DFT results

freestanding 1T-SnS2 monolayer with one Li adatom; rev-vdW-DF2 (remark: depends on the cell's size; not checked against measurements); binding energy of the free neutral atom to the sheet (positive if bound): 2.97 eV
overlayer of I atoms on ε-TaN(10-11) (N termination), in-plane cell area 1.12 nm²; RPBE//rev-vdW-DF2 (remark: not checked against measurements); average formation energy per adsorbed species at 0.9 per square nanometre, relative to I2 in the gas phase: -2.20 eV; average formation energy per adsorbed species at 1.8 per square nanometre, relative to I2 in the gas phase: -2.21 eV; average formation energy per adsorbed species at 2.7 per square nanometre, relative to I2 in the gas phase: -2.20 eV; average formation energy per adsorbed species at 3.6 per square nanometre, relative to I2 in the gas phase: -2.21 eV; average formation energy per adsorbed species at 4.5 per square nanometre, relative to I2 in the gas phase: -1.87 eV; average formation energy per adsorbed species at 5.4 per square nanometre, relative to I2 in the gas phase: -1.61 eV
amorphous In-Ga-O (In:Ga = 3:1) containing one interstitial N2 molecule, n-type limit with E_F at the CBM, vs. N2 gas; HSE06 (relaxed in HSE06) (remark: a learned potential made the glass; not checked against measurements; without dispersion); standard deviation of the defect formation energy over void-adjacent sites (q = 0): 0.24 eV
monoclinic (P21/c) HfO2 with Al on 12.5% of the cation sites, Ge on 6.25% of the cation sites and compensating vacancies on 3.12% of the O sites, stress-free, one quasi-random Hf26Al4Ge2O62 cell; DFT-HSE06 (remark: not checked against measurements); shortest lattice parameter of the pseudocubic cell: 5.093 Å; second-longest pseudocubic lattice parameter: 5.095 Å; max(a_pc, b_pc, c_pc): 5.277 Å
Ti_In with added H near the a-HfO2/a-In3GaZn2O8 interface, distance from interface 1 into the amorphous In3GaZn2O8: 3.1 Å; DFT-r2SCAN (remark: one site in one model; this method missed its lab check); r(O-H) at charge +2: 0.979 Å; harmonic O-H stretch wavenumber, charge state +2: 3471 1/cm; anharmonic ν̃(O–H) stretch, charge state +2: 3223 1/cm; harmonic O–deuterium stretch wavenumber, q = +2: 2527 1/cm; anharmonically corrected O-D stretch wavenumber for charge state +2: 2396 1/cm
t-PbTiO3(001) (space group P4mm) between TiN(001) electrodes in short circuit, 17 cation planes thick, ending in TiO2, rock-salt TiN strained to fit the film, abrupt single-domain model; PBEsol with a finer k-mesh on r2SCAN+rVV10 geometries (remark: the same calculation in HSE06 missed its lab check; the electrode is strained by up to 8.1%; sensitive to the k-mesh; carriers spilled into the film in r2SCAN+rVV10, so barriers and fields reflect a pinned band edge, not the interface); E_C − E_F at the interface that the polarisation points away from: 0.12 eV; electron Schottky barrier height with polarization pointing toward the interface: -0.58 eV; φ_Bp at the interface where P points from the electrode into the film: 1.48 eV; hole SBH at the interface on the head side of the polarization vector: 2.17 eV
cluster of 5 Au atoms on the bare ZrN(100) surface, without surface reaction; r2SCAN+rVV10 (remark: this method missed its lab check; a larger cell may hold a lower, longer shape; the program warned about an electronic state); energy of the heaped or upright form less the flat-lying form: 0.51 eV
4H-silicon carbide, chromium-on-silicon substitution, 4H polytype, charge -1, spin 3/2, on the quasi-cubic site of Si, about Cs symmetry, nucleus: C with 3 Si at 1.82 to 1.85 Å and 1 Cr at 2.03 Å, 2.03 Å from the atom with the most spin; DFT-HSE06; ¹³C hyperfine A-tensor eigenvalue closest to zero: -7.27 MHz; A(¹³C) principal value (second largest in magnitude): -11.4 MHz; ¹³C hyperfine tensor eigenvalue with the largest absolute value: -11.6 MHz; core spin-polarisation contribution to the ¹³C Fermi contact term: 1.07 MHz
the gas-phase dissociative electron attachment e⁻ + ZnCl2(AsH3) → ZnCl2⁻ + AsH3; r2SCAN-D4//ωB97X-D3(BJ) (remark: not checked against measurements); 0 K thermochemical threshold energy: -0.87 eV
the gas-phase ion-pair formation e⁻ + SnMe3(O2CH) → SnMe2(O2CH)⁺ + CH3⁻ + e⁻; ωB97M-V//ωB97X-D3(BJ) (remark: not checked against measurements); 0 K thermochemical threshold energy: 9.07 eV
amorphous In-Zn-O with In:Zn = 1:5, In atom (neighbours O at 2.09, 2.10, 2.13, 2.15 and 2.32 Å; nearest metal Zn at 2.90 Å; 4.39 Å from the defect) at interstitial H (charge 0; as H on metal; nearest metals Zn at 1.7 Å, Zn at 2.2 Å, Zn at 2.6 Å, In at 2.6 Å and Zn at 2.6 Å); LAK on r2SCAN geometries (remark: a learned potential made the glass; this form is never the stable one in HSE06); s contribution to the local spin moment in the PAW sphere: 0.002 electrons; α minus β p-electron population in the atom's PAW sphere: 0.003 electrons; d-projected spin population within the atomic PAW sphere: 0.001 electrons
H/Si(110), reaction SnH4(g) + H* → SnH3* + H2(g) (exchange with a surface group; the molecule's Sn atom gives one of its own H atoms to the leaving group, and takes the surface's) at a surface Si atom, A = 1.25 nm² per surface cell; transition-state theory on ωB97M-V//r2SCAN+rVV10 (remark: not checked against measurements); log10 of the gas-surface reaction rate in s⁻¹ per free site at a reactant gas pressure of 1 Torr and 400 °C: -10.7; log10 of the gas-surface reaction rate in s⁻¹ per free site at a reactant gas pressure of 1 Torr and 600 °C: -7.1; log10 of the gas-surface reaction rate in s⁻¹ per free site at a reactant gas pressure of 1 Torr and 800 °C: -4.8; log10 of the gas-surface reaction rate in s⁻¹ per free site at a reactant gas pressure of 1 Torr and 1000 °C: -3.3; log10 k (s⁻¹) for barrier crossing from the adsorbed state, 400 °C: -2.9
TiSi2(001) (Strukturbericht C54, clean surface), surface Ti atom (bonded to 7 Si, and to Cl of the adsorbate; level with the adsorbate-free surface's top heavy atom) beside adsorbed atomic Cl, surface concentration Γ = 0.64 nm⁻²; PBEsol ΔSCF on r2SCAN+rVV10 geometries (remark: its lab check passed, but had no case like this; the thin slab distorts; the surface is metastable, as it has a lower form; includes a rearrangement of the slab; its calibration, in a metal, may not carry over; a bond of the surface opens); Ti 2p3/2 core-level binding energy relative to E_F (calibrated against one experimental peak): 453.92 eV
Zn-doped Al0.67Sc0.33N in the planar-constrained layered hexagonal phase (18.8% cation substitution, compensating vacancies at 6.25% of N sites), stress-free, Al23Sc16Zn9N45 SQS supercell, one configuration; DFT-r2SCAN (remark: not checked against measurements); ΔE relative to wurtzite: 32.4 meV per formula unit
tungsten disilicide (I4/mmm, tetragonal), free-standing 1.26 nm diameter [100] nanowire, 30-atom W10Si20 repeat unit; DFT-r2SCAN; fraction of bulk bonds broken in the ideal cut (bond cutoff 3.13 Å): 21 %; share of atoms with fewer nearest neighbours than in the bulk (ideal cut): 57 %
α-cristobalite SiO2(101) with 4.9 single silanols per nm², band of the rock of CH3 bonded to Ga (3 modes per cell) at the reacting site after the step O-H* + GaMe3 → O-GaMe2* + CH4, 1.6 nm² cell; rev-vdW-DF2 (remark: not checked against measurements; the product may have lower forms); IR intensity per cell from the dynamic dipole normal to the surface: 52 km/mol